## yttrium metaborate (YB3O6) in Ibam, no. 72, V_B defect, 4b (0.5, 0, 0.25)
r2SCAN with HSE06 band edges results
remark: further charges may be stable
zero phonon line (electron capture at charge -2): 3.71 eV
relaxation energy (electron capture at charge -2): 1.41 eV
mean phonon energy (electron capture at charge -2): 94 meV
classical barrier to nonradiative capture (electron capture at charge -2): 0.94 eV
emission peak if radiative (electron capture at charge -2): 2.30 eV
emission width at 300 K (electron capture at charge -2): 0.88 eV

## InSbS3 in Pnma, no. 62, S_Sb defect
r2SCAN+rVV10 with HSE06 band edges results
zero phonon line (electron capture at charge 0): 1.20 eV
relaxation energy (electron capture at charge 0): 0.42 eV
mean phonon energy (electron capture at charge 0): 24 meV
lower bound on the Huang Rhys factor (electron capture at charge 0): 17.7
classical barrier to nonradiative capture (electron capture at charge 0): 0.37 eV
emission peak if radiative (electron capture at charge 0): 0.78 eV

## Y3Au3Bi4 in I-43d, no. 220, C_Bi defect
r2SCAN+rVV10 with HSE06 band edges results
zero phonon line (electron capture at charge 0): 0.47 eV
relaxation energy (electron capture at charge 0): 0.31 eV

## α-quartz SiO2 in P3221, Bi on Si's site
DFT-HSE06 results
zero phonon line (electron capture at charge 0): 4.40 eV
relaxation energy (electron capture at charge 0): 1.10 eV
mean phonon energy (electron capture at charge 0): 99 meV
classical barrier to nonradiative capture (electron capture at charge 0): 2.48 eV
emission peak if radiative (electron capture at charge 0): 3.30 eV
emission width at 300 K (electron capture at charge 0): 0.79 eV

## ZrOS in P213, Fe on Zr's site
r2SCAN with HSE06 band edges results
zero phonon line (hole capture at charge -2): 2.38 eV
relaxation energy (hole capture at charge -2): 0.40 eV
mean phonon energy (hole capture at charge -2): 50 meV
lower bound on the Huang Rhys factor (hole capture at charge -2): 8.0
classical barrier to nonradiative capture (hole capture at charge -2): 2.43 eV
emission peak if radiative (hole capture at charge -2): 1.98 eV

## ferroelectric orthorhombic hafnium oxide, Li_i defect
r2SCAN with HSE06 band edges results
remark: further charges may be stable
zero phonon line (hole capture at charge 0): 5.19 eV
relaxation energy (hole capture at charge 0): 1.15 eV
mean phonon energy (hole capture at charge 0): 56 meV
lower bound on the Huang Rhys factor (hole capture at charge 0): 20.3
classical barrier to nonradiative capture (hole capture at charge 0): 3.58 eV
emission peak if radiative (hole capture at charge 0): 4.05 eV

## PbTi3O7 in P21/m, O vacancy, site 2e at 0.83 0.25 0.94
r2SCAN with HSE06 band edges results
remark: further charges may be stable
zero phonon line (hole capture at charge 0): 2.51 eV
relaxation energy (hole capture at charge 0): 0.61 eV
mean phonon energy (hole capture at charge 0): 45 meV
lower bound on the Huang Rhys factor (hole capture at charge 0): 13.5
classical barrier to nonradiative capture (hole capture at charge 0): 1.48 eV
emission peak if radiative (hole capture at charge 0): 1.90 eV

## SnGeO4 in Cmmm, no. 65, Ge_Sn defect
r2SCAN with HSE06 band edges results
zero phonon line (electron capture at charge +1): 2.39 eV
relaxation energy (electron capture at charge +1): 1.18 eV
mean phonon energy (electron capture at charge +1): 56 meV
lower bound on the Huang Rhys factor (electron capture at charge +1): 21.1
classical barrier to nonradiative capture (electron capture at charge +1): 0.31 eV
emission peak if radiative (electron capture at charge +1): 1.21 eV

## Sr2GeSe4 in Ama2, no. 40, V_Sr defect, 4b (0.25, 0.19, 0.45)
r2SCAN+rVV10 with HSE06 band edges results
remark: further charges may be stable
zero phonon line (electron capture at charge -1): 1.71 eV
relaxation energy (electron capture at charge -1): 0.56 eV
mean phonon energy (electron capture at charge -1): 18 meV
lower bound on the Huang Rhys factor (electron capture at charge -1): 30.6
classical barrier to nonradiative capture (electron capture at charge -1): 0.58 eV
emission peak if radiative (electron capture at charge -1): 1.15 eV

## 3R-molybdenum sulfide selenide, V_S defect
r2SCAN+rVV10 with HSE06 band edges results
zero phonon line (hole capture at charge -1): 0.87 eV
relaxation energy (hole capture at charge -1): 0.08 eV
emission peak if radiative (hole capture at charge -1): 0.80 eV
emission width at 300 K (hole capture at charge -1): 0.15 eV

## P2Te2O9 in Cc, no. 9, Sn_Te defect, at (0.03, 0.47, 0.06), Wyckoff 4a
r2SCAN with HSE06 band edges results
remark: further charges may be stable
zero phonon line (hole capture at charge -1): 3.21 eV
relaxation energy (hole capture at charge -1): 1.71 eV
mean phonon energy (hole capture at charge -1): 59 meV
lower bound on the Huang Rhys factor (hole capture at charge -1): 28.8
classical barrier to nonradiative capture (hole capture at charge -1): 0.33 eV
emission peak if radiative (hole capture at charge -1): 1.50 eV

## Ag2SnGeS4 in Pmn21, Sb on Ge's site
r2SCAN with HSE06 band edges results
zero phonon line (electron capture at charge 0): 1.11 eV
relaxation energy (electron capture at charge 0): 0.65 eV
mean phonon energy (electron capture at charge 0): 14 meV
lower bound on the Huang Rhys factor (electron capture at charge 0): 44.9
classical barrier to nonradiative capture (electron capture at charge 0): 0.08 eV
emission peak if radiative (electron capture at charge 0): 0.46 eV